First-principles data

| formula | space group | system | theory | remark | result |
|---|---|---|---|---|---|
| SrBe2N2(101) | I4/mcm | 8.9 Å film | DFT-r2SCAN | - | surface formation energy 1.35 J/m^2 |
| Na2TlNbO4 | I-42m | neutral oxygen vacancy (VO), 32-atom cell | DFT-HSE06 | doubtful | theoretical maximum gap around the Fermi energy 2.163 eV |
| CoPtCu2 | P4mm | (110) surface, 7.5 Å film | DFT-r2SCAN | - | surface formation energy 1.93 J/m^2 |
| Mg3Zn2SSe4 | C2 | - | DFT-HSE06 | - | theoretical energy gap 3.31 eV |
| KCu2NbSe4 | Pm | As substituting for Se (next to 1 Cu and 1 Nb), 1 in 16 | vdW-DF-cx | - | net spin magnetization integrated over the cell 0.990 Bohr magnetons; largest local magnetic moment (spin contribution) 0.510 Bohr magnetons |
| HRhS2 | - | 2D sheet | DFT (LDA) | - | IP 5.61 eV |
| CsCuF3(100) | P4/mbm | 12.9 Å film | PBEsol+D3 | - | net magnetic moment μ 0.01 μB per atom |
| Al4Hf2ZrC6 | R-3m | zinc substitutional on aluminum (ZnAl) (site 1 of 2), 1 in 16 | DFT-HSE06 | - | density of electronic states g(E) within roughly 0.4 eV on either side of the Fermi level 0.114 states/eV per atom |
| NaNdSe2(11-20) | R-3m | 4.2 Å film | DFT-PBEsol | - | largest local magnetic moment (spin contribution) 3.054 Bohr magnetons |
| BaLaPd2As2 | P-3m1 | neutral palladium vacancy (VPd), 24-atom cell, from the pure elements | DFT-r2SCAN | - | formation energy E_f 1.10 eV |
| V2IrCoGe2 | Pm | Ni substituting for Ir (site 3 of 4), 1 in 8 | vdW-DF2 | doubtful: it includes the strain energy of another functional's geometry | substitution energy 0.83 eV |
| Rh3Zn2Al(010) | Cmmm | 18.9 Å film | DFT-PBEsol | - | work function φ 4.90 eV |
| triclinic CaGe2O5 | - | sodium substitutional on germanium (NaGe) (site 1 of 3), 1 in 8 | GW (G₀W₀@r²SCAN) | - | theoretical maximum gap around the Fermi energy 2.865 eV; theoretical highest occupied to lowest unoccupied eigenvalue gap 2.865 eV |
| InSiS3 | C2/m | 2D sheet, 2 layers | r²SCAN+D3(BJ) | - | IP 6.28 eV |
| body-centered cubic Mo | - | palladium at a substitutional site (PdMo), 1 in 32 | DFT-PBEsol | doubtful | density of electronic states g(E) within roughly 0.4 eV on either side of the Fermi level 0.694 states/eV per atom |
| LaAlPbGe | P3m1 | - | PBEsol+SOC | - | theoretical energy gap 0.00 eV |